MACE-MPA-0 (machine-learned potential) run on trigonal Cd₄SeTe₃ (space group P3m1), +2% equibiaxial strain in (0001), other strain components zero finished: energy relative to the unstrained cell = 6.785 meV/atom, mean in-plane stress, positive in tension = 1.487 GPa
LDA run on orthorhombic MoWTa₂Se₈ (space group Pmm2), (010) plane strained biaxially by +3.6% finished: energy relative to the unstrained cell = 31.08 meV/atom, mean in-plane stress, positive in tension = 6.630 GPa
Stillinger-Weber (force field) run on rhombohedral HgZnSSe (space group R3m), uniaxial [112̄0] strain of +2%, laterally clamped finished: energy relative to the unstrained cell = 3.344 meV/atom, uniaxial stress, positive in tension = 2.216 GPa
r2SCAN run on monoclinic Au₃RbS₂ (space group C2/m), uniaxially strained by -0.75% along [010] finished: energy relative to the unstrained cell = 0.818 meV/atom, uniaxial stress, positive in tension = -1.219 GPa
PET-MAD-S 1.6 (machine-learned potential) run on pretulite (ScPO₄), uniaxially strained by +0.75% along [110] finished: energy relative to the unstrained cell = 0.216 meV/atom, uniaxial stress, positive in tension = 0.849 GPa
PBE run on orthorhombic Sn₈CuPd (space group C222), uniaxial [100] strain of +2.4%, laterally clamped (remark: doubtful) finished: energy relative to the unstrained cell = 2.730 meV/atom
PBEsol run on monoclinic NbTaO₅ (space group P2₁/m), applied [001]–[010] shear of +2.25% finished: energy relative to the unstrained cell = 0.442 meV/atom, shear stress = 0.451 GPa
SevenNet-l3i5 (machine-learned potential) run on WMoO6 (space group Pmm2), +3.38% shear strain between [010] and [100] finished: energy relative to the unstrained cell = 3.062 meV/atom, shear stress = 1.996 GPa
PET-OMat-S (machine-learned potential) run on Nb3Mo3Al2 (space group R32), -2% biaxial strain in the (0001) plane finished: energy relative to the unstrained cell = 11.02 meV/atom, mean in-plane stress, positive in tension = -5.600 GPa
PBEsol run on tetragonal Fe₂VTi (space group P4/mmm), (001) plane strained biaxially by +2% (remark: doubtful) finished: energy relative to the unstrained cell = 9.369 meV/atom
PBEsol run on orthorhombic Pb₂MgS₂Se (space group Imm2), (001) plane strained biaxially by -1.5% finished: energy relative to the unstrained cell = 3.953 meV/atom, mean in-plane stress, positive in tension = -1.747 GPa
Buckingham (force field) run on TiO2 (space group P3221), -1.6% biaxial strain in the (0001) plane finished: energy relative to the unstrained cell = 1.241 meV/atom, mean in-plane stress, positive in tension = -0.579 GPa
GFN1-xTB (tight binding) run on WSSe (space group P-3m1), +2.4% uniaxial strain along [1-100] finished: energy relative to the unstrained cell = 5.657 meV/atom, uniaxial stress, positive in tension = 4.108 GPa
PBE run on beta-Sn₃N₄ (space group P6₃/m), (0001) plane strained biaxially by -1% finished: energy relative to the unstrained cell = 2.251 meV/atom, mean in-plane stress, positive in tension = -1.982 GPa
MACE-MPA-0 (machine-learned potential) run on rhombohedral CdGeO₃ (space group R3̄c), (0001) plane strained biaxially by -2% finished: energy relative to the unstrained cell = 11.88 meV/atom, mean in-plane stress, positive in tension = -9.198 GPa
SevenNet-l3i5+D3(BJ) (machine-learned potential) run on rhombohedral Al₂PAs (space group R3m), uniaxially strained by +0.75% along [112̄0] finished: energy relative to the unstrained cell = 0.373 meV/atom, uniaxial stress, positive in tension = 0.744 GPa
PET-OMat-S+D3(BJ) (machine-learned potential) run on NaNbO3 (space group Pna21), +3% biaxial strain in the (001) plane, other dimensions held finished: energy relative to the unstrained cell = 15.20 meV/atom, mean in-plane stress, positive in tension = 6.075 GPa
PBE+D3 run on tetragonal GaAlN₂ (space group P4/mmm), uniaxially strained by +1% along [110] finished: energy relative to the unstrained cell = 0.765 meV/atom, uniaxial stress, positive in tension = 2.677 GPa
SevenNet-0 (machine-learned potential) run on hexagonal WZrC₂ (space group P6̄m2), uniaxial [11̄00] strain of +2.4%, laterally clamped finished: energy relative to the unstrained cell = 6.712 meV/atom, uniaxial stress, positive in tension = 7.685 GPa
PET-OMAD-S (machine-learned potential) run on Pb4C3Ge (space group P-4m2), -3% biaxial strain in the (001) plane finished: energy relative to the unstrained cell = 10.32 meV/atom, mean in-plane stress, positive in tension = -2.553 GPa
GFN1-xTB (tight binding) run on hexagonal Ga₃NO₃ (space group P6₃/m), (101̄0) plane strained biaxially by +1.2% finished: energy relative to the unstrained cell = 1.852 meV/atom, mean in-plane stress, positive in tension = 1.746 GPa
PET-OMat-S (machine-learned potential) run on rhombohedral MoTaC₂ (space group R3̄m), (101̄0) plane strained biaxially by +1.2% finished: energy relative to the unstrained cell = 5.239 meV/atom, mean in-plane stress, positive in tension = 6.436 GPa
PBEsol run on orthorhombic Ti₂PbBaO₆ (space group Pmm2), (010) plane strained biaxially by +1.6% finished: energy relative to the unstrained cell = 3.228 meV/atom, mean in-plane stress, positive in tension = 2.751 GPa
PET-OMat-S (machine-learned potential) run on orthorhombic Ni₅Pt₄Fe₂Mn (space group Pmm2), uniaxially strained by +1.5% along [100] finished: energy relative to the unstrained cell = 1.523 meV/atom, uniaxial stress, positive in tension = 2.128 GPa
PBE+D3(BJ) run on rhombohedral MgI₂ (space group R3̄m), (0001) plane strained biaxially by +1.5% finished: energy relative to the unstrained cell = 2.546 meV/atom, mean in-plane stress, positive in tension = 0.834 GPa
MACE-MPA-0 (machine-learned potential) run on FePdPt2 (space group Pmmm), +1.5% shear strain between [010] and [100] finished: energy relative to the unstrained cell = 1.196 meV/atom, shear stress = 1.715 GPa
PBEsol run on GaAl2B2N5 (space group Cm), -1% uniaxial strain along [001] finished: energy relative to the unstrained cell = 0.926 meV/atom, uniaxial stress, positive in tension = -3.281 GPa
PBEsol run on rhombohedral In₂O₃, uniaxially strained by +1.5% along [112̄0] finished: energy relative to the unstrained cell = 1.578 meV/atom, uniaxial stress, positive in tension = 2.787 GPa
PBE run on Si2AsP, sheet, +4% biaxial strain in its plane finished: energy relative to the unstrained cell = 28.87 meV/atom, mean in-plane stress, positive in tension = 3.454 N/m
PET-OMAD-S (machine-learned potential) run on monoclinic TiZrHf₂N₄ (space group P2/m), (001) plane strained biaxially by +1% finished: energy relative to the unstrained cell = 2.795 meV/atom, mean in-plane stress, positive in tension = 4.039 GPa
PBEsol+D3(BJ) run on ZnTe (space group F-43m), -1% biaxial strain in the (110) plane finished: energy relative to the unstrained cell = 2.019 meV/atom, mean in-plane stress, positive in tension = -1.045 GPa
PET-MAD-S 1.6 (machine-learned potential) run on ZrNbRu2Si2 (space group Pm), +1% uniaxial strain along [100] finished: energy relative to the unstrained cell = 1.155 meV/atom, uniaxial stress, positive in tension = 2.428 GPa